Rb3Na (space group Fm-3m) | rSCAN (remark: doubtful: it includes the strain energy of another functional's geometry) | alloy formation energy referenced to the Im-3m phases of rubidium and sodium 29.06 meV per atom